[DFT-LDA] anatase TiO2 co-doped with 1 Er substituting for Ti and 1 interstitial H per 16 formula units, lowest-energy arrangement found, relaxed stress-free, SG Pm, a ≤ b per the ideal anatase lattice, single domain at 0 K with strain fixed (remark: the same calculation in r2SCAN+rVV10 missed its lab check): relative permittivity εr in the a direction from the D–E chord between ±1 MV/cm = 50.7, a-axis polarisation induced by a field of 1 MV/cm = 4.40 μC cm⁻², stored energy density at 1 MV/cm along a = 2.14 J/cm³
[harmonic transition-state theory on r²SCAN+rVV10//rev-vdW-DF2] reaction Rh(CH2CHCH2)(CO)2* → Rh(CH2CHCH2)(CO)* + CO* on Si-terminated MnP-type RhSi(011) (axes b < a < c) precovered with 3.8 CH2CHCH2 per nm², 1.58 nm² of surface per periodic cell (remark: the same calculation in rev-vdW-DF2 missed its lab check on clean surfaces' barriers; the layer has a lower arrangement that the search missed; the layer rearranges into a higher form than its reference, and a lower one may exist; any barrier to entering the layer is left out; may be too fast, as any rise to the separated fragments isn't counted): log10 of the reactive uptake coefficient at 300 °C, excluding site blocking by the layer = 0.0
[r²SCAN+rVV10] amorphous InGaZnO4 with a surface OH density of 6.9 nm⁻², reaction OH* + NH3 → NH2* + H2O (surface group's replacement), calculated in a cell of 1.16 square nanometers (remark: not checked against measurements; one patch of a glass that a learned potential made): energy of adsorption of the unreacted species (exothermic taken as negative) = -1.06 eV, reaction energy after byproduct desorption, relative to the separated reactants = 0.30 eV, ΔE (separated reactants → adsorbed products, before desorption) = -0.84 eV, ΔE for desorption of the volatile product = 1.14 eV
[r2SCAN meta-GGA] amorphous oxide of In and Ga in the atomic ratio 1:5, In atom (neighbours O at 2.07, 2.10, 2.16, 2.17, 2.19 and 2.33 Å; nearest metal Ga at 3.11 Å), undefected host, quenched structure no. 4 (remark: not checked against measurements; a learned potential made the glass): initial-state contribution to the In 1s binding energy shift from the average over In atoms in the defect-free film = -0.31 eV
[LC-ωPBE-D3(BJ)/SMD//B3LYP-D4] the aqueous cleavage of the Si-O bond of SiH2(GeH3)-OH (a cluster model of SiGe) by F⁻, 3 further explicit waters, etchant at 1 mol/L, associative path (remark: this method missed its lab check; rough, as its top isn't a saddle): activation free energy at 25 °C (largest rise from the reactants or any earlier minimum) = 87.2 kJ mol⁻¹, log10 of the reaction rate per bond in 1/s from the Eyring equation at 25 °C with 1 M etchant = -2.5
[HSE06 on r²SCAN+rVV10 geometries] antipolar orthorhombic (Pbca) ZrO2 with Sc on 6.25% of the cation sites and H on 3.12% of the anion sites, stress-free, one quasi-random Zr30Sc2O62H2 cell (remark: not checked against measurements): energy referenced to the polar Pca21 structure = -5.9 meV per formula unit
[HSE06 hybrid DFT] Ga dangling bond (backed by two As and one O) with Si in place of the Ga near the interface of Al2O3 on cation-terminated In0.5Ga0.5As(001), In0.5Ga0.5As side of interface 2 with Al2O3 (lower In0.5Ga0.5As(001) face, cation-terminated), distance 0.3 Å (remark: one site in one model; one charge is only metastable; this method missed its lab check): E(+1/0) − EV, with EV of In0.5Ga0.5As = 0.67 eV, E(0/-1) − EV, with EV of In0.5Ga0.5As = 1.44 eV, E(-1/-2) − EV, with EV of In0.5Ga0.5As = 1.57 eV
[r2SCAN meta-GGA] wurtzite ZnO with Cd on 8.33% of the cation sites, (0001) film at -1% biaxial strain, one quasi-random Zn44Cd4O48 cell (remark: not checked against measurements): a = 3.234 angstrom, lattice constant c = 5.305 angstrom
[PBEsol on HSE06 geometries] baddeleyite-type hafnium oxide, substitutional Rh impurity at the Hf site, charge +1, spin 1, about C1 symmetry, nucleus: Hf with 7 O at 2.02 to 2.30 Å, 3.45 Å from the atom with the most spin: local spin population from Voronoi analysis = 0.002 electrons
[r²SCAN+rVV10] glassy HfAl2O5, one Kr atom, static geometry at the minimum-energy site of one simulation cell, centre 2.09 Å from the closest atom of the guest-free glass, closest contact Kr···O = 2.62 Å (remark: a learned potential made the glass; bonds of the glass change): highest harmonic frequency of the guest (host atoms fixed) = 200 cm^-1, harmonic wavenumber ν̃ of the 2nd highest guest mode in a rigid glass matrix = 170 cm^-1, 3rd highest harmonic frequency from the guest-only partial Hessian = 140 cm^-1
[RPBE on r²SCAN geometries] Ti substituting for Ru in amorphous Ru46W28N26, mean of the per-site values (remark: not checked against measurements; a learned potential made the glass; other atoms move most in some hops; some hops don't start from their lowest state; only 2 sites gave a value; sites were chosen for an easy hop of the host's atom): activation barrier for a jump into an adjacent vacant Ru site = 0.13 eV
[r2SCAN meta-GGA] RuSi (ruthenium monosilicide) (Pm-3m, cubic), vacancy-assisted vanadium migration, on the Si sublattice, in a pair with one Si vacancy: q_Bader(V) at the transition state = 1.12 e, m_V at the TS = 1.12 Bohr magnetons, relaxation volume ΔV_rel at the transition state = 3.0 Å³, closest V-Ru contact in the saddle-point configuration = 2.23 angstrom, closest V-Si contact in the saddle-point configuration = 2.89 angstrom
[r2SCAN meta-GGA] alpha-gallium nitride, Fe–vacancy complex (Fe_Ga–V_N), spin-polarized, total moment 5 μB at charge state +1 and 4 μB at charge state 0 (remark: the carrier changes its orbital on the way; such barriers missed their lab check, and real ones can be far lower): Marcus-theory energy barrier to electron capture, initial charge +1 = 0.21 eV, classical hole capture barrier at charge 0 from the configuration coordinate diagram = 0.19 eV, Marcus barrier for hole capture in charge state 0 = 0.20 eV
[RPBE] Ni (nickel) (Fm-3m, cubic), vacancy-trapped iodine, ferromagnetic phase, 12 Ni in the first coordination shell of I: d_min(I-Ni) = 2.61 angstrom, I–vacancy distance (vacancy on the nearest ideal Ni site) = 0.00 angstrom
[DLPNO-CCSD(T)/CBS//B3LYP-D4 plus ωB97M-V/SMD solvation] the aqueous cleavage of the Si-N bond of Si(NH2)3-NH2 (a cluster model of silicon nitride) by water, 2 further explicit waters, in pure water, an alternative to the lowest path found, associative path (remark: this method missed its lab check; ωB97M-V's Si-N barriers are far below those from measured etch rates): activation free energy at 25 °C (largest rise from the reactants or any earlier minimum) = 89.8 kJ mol⁻¹
[r2SCAN meta-GGA] amorphous oxide with a metal composition of In:Ga:Zn = 5:1:3, Zn atom (bonded to 5 O; to 4 O without the defect; 2.87 Å from the defect) at an O vacancy with one H 3.8 Å away (charge -1; as H on metal; the missing O was bonded to 1 Ga and 2 Zn; the metals nearest to the vacant site are In at 1.6 Å, In at 1.8 Å, Zn at 1.9 Å, Zn at 3.5 Å and In at 3.6 Å) (remark: such values missed their lab check; a learned potential made the glass; it may ionize in a larger cell; metals trap two of the electrons, and in HSE06 such forms are almost never as stable as charge +1): nuclear quadrupole coupling constant C_Q of ⁶⁷Zn = 17.3 MHz, electric field gradient asymmetry parameter = 0.55
[r2SCAN meta-GGA] α-alumina (R-3c, rhombohedral), C–Ga complex (C_Al–Ga_Al), charge +2, C1 symmetry, local vibrational mode: the 3rd highest of 3, mostly of atoms other than the defect's C (remark: its lab check passed, but had no case like this; a nearby empty level may soften the modes too much): harm. freq. = 1048 cm^-1
[r2SCAN meta-GGA] interstitial Sn atom in a-SiO2 with an OH:Si ratio of 1:6, charge state 0, averaged over cells (remark: the glass is a bond-switching model): atoms-in-molecules charge of Sn at the migration TS = 1.25 e, M_tot at the migration TS = 0.0 Bohr magnetons, first-neighbor distance of Sn at the saddle point for migration = 1.76 angstrom, strain energy of the amorphous host at the migration saddle point = 6.95 eV
[r²SCAN with a full core hole] amorphous In2O3, O atom (of a hydroxyl; neighbours In at 2.19 Å (which has 6 O), In at 2.32 Å (6 O), In at 2.43 Å (7 O); H at 0.976 Å; 0.98 Å from the defect) at interstitial H (charge +1; as a hydroxyl; nearest metals In at 2.4 Å, In at 2.7 Å, In at 2.7 Å, In at 2.8 Å and In at 2.8 Å), 1 eV broadening, energy scale calibrated to ZnO's measured peak (remark: not checked against measurements; a learned potential made the glass): X-ray absorption cross-section σ at O K-edge peak 1 of 3 = 1.13 Mb, σ_abs at O K-edge peak 2 of 3 = 0.85 Mb, absolute height of the 3rd of 3 oxygen K-edge absorption peaks = 0.39 Mb
[DFT-LDA] bilayer of ZrSSe (Se-Zr-S from the bottom) on ZrSSe (S-Zr-Se from the bottom) in AbC BcA stacking, bottom-up stacking notation, uppercase anions (remark: not checked against measurements): valence-band maximum (VBM) vs. vacuum above the slab = -5.831 eV, conduction band edge Ec relative to the vacuum level on the upper side = -5.486 eV
[r²SCAN molecular dynamics] two-dimensional WSe2 monolayer, one impact of a neutral 25 eV Kr atom, θ = 0°, impact point 0.1 Å from the topmost W, trajectory 1.84 Å and 1.87 Å from two uppermost Se atoms, T = 0 K, depth measured downward from the host's top atom, negative above it (remark: one trajectory, not a mean): kinetic energy (KE) of the substrate atoms at a simulation time of 78.8 fs = 8.48 eV, kinetic energy (KE) of the substrate atoms at a simulation time of 114.7 fs = 5.78 eV, kinetic energy (KE) of the substrate atoms at a simulation time of 141.5 fs = 5.18 eV, kinetic energy (KE) of the substrate atoms at a simulation time of 164.7 fs = 8.84 eV, kinetic energy (KE) of the substrate atoms at a simulation time of 186.3 fs = 13.36 eV, kinetic energy (KE) of the substrate atoms at a simulation time of 228.3 fs = 9.83 eV
[DD-PBE0 on HSE06 geometries] zinc-blende gallium phosphide (F-43m, cubic), vacancy–H complex (V_Ga–H_i), defect charge 0, total spin 1, approximate point group C3v (remark: such values missed their lab check; not corrected for spin contamination): ZFS parameter D (spin-spin only) = 662 MHz, magnitude of the zero-field splitting parameter E (spin-spin contribution only) = 0.00 MHz
[PBEsol on r²SCAN+rVV10 geometries] (111)-oriented SrZrO3/BaZrO3 perovskite superlattice, 1 and 1 cation planes in turn, stress-free, space group Pmn21, pseudocubic axes a ≤ b ≤ c (remark: not checked against measurements): mean Z*aa(Sr) = 2.50 e, average Sr Born charge Z* parallel to b = 2.55 e, mean strontium Born dynamical charge along c = 2.55 e, mean Z*aa(Ba) = 2.63 e, average Ba Born charge Z* parallel to b = 2.73 e, mean barium Born dynamical charge along c = 2.73 e
[LC-ωPBE-D3(BJ)/SMD//B3LYP-D4] SiF2-Si + NH2O⁻ reaction in water (Si–Si cleavage, (100)-like edge of the H-capped Si10 cage), associative pathway, 3 additional explicit waters, etchant concentration 1 mol/L (remark: this method missed its lab check; in ωB97M-V/SMD it lies below a neighboring minimum, so is no barrier from that side): relative Gibbs energy of the third transition state (hydrogen transfer, 25 °C, separated reactants = 0) = -24.3 kJ mol⁻¹